Calculated properties

## Al2GaBAs4 (R3m, No. 160), neutral As antisite on the Al site (site 2 of 2), 32-atom cell, from the pure elements
hybrid DFT (HSE06) results
remark: doubtful: it includes the strain energy of another functional's geometry
formation enthalpy: 2.86 eV

## TiTa3Mg4N8 (R-3m, No. 166), neutral Ti antisite on the Mg site (site 1 of 2), 32-atom cell, from the pure elements
PET-MAD-S 1.6 (machine-learned potential) results
formation enthalpy: -0.94 eV

## ZnHgCd4Te6 (Cm, No. 8), neutral Zn antisite on the Te site (site 5 of 6), 36-atom cell, from the pure elements
hybrid DFT (HSE06) results
formation enthalpy: 2.93 eV

## AuPd9Ta2 (P4/mmm, No. 123), neutral Au antisite on the Ta site, 24-atom cell, from the pure elements
vdW-DF3-opt1 results
remark: doubtful: it includes the strain energy of another functional's geometry
formation enthalpy: 2.00 eV